{"compound": "amorphous InGaZnO4 of low density (4.75 g/cm³)", "system": "Zn atom (neighbours O at 1.85, 1.95 and 2.01 Å; nearest metal In at 2.99 Å; 2.25 Å from the defect) at an O vacancy with one H 3.1 Å away (charge 0; as H on metal; the missing O was bonded to 1 In, 1 Ga and 1 Zn; the metals nearest to the vacant site are In at 1.7 Å, Zn at 2.2 Å, Zn at 3.2 Å, In at 3.4 Å and Ga at 3.4 Å)", "method": "r²SCAN", "remark": "a learned potential made the glass; this form is never the stable one in HSE06", "s-orbital spin population in the atom's PAW sphere [electrons]": 0.002, "p-orbital spin population in the atom's PAW sphere [electrons]": 0.004, "d-orbital spin population in the atom's PAW sphere [electrons]": 0.005}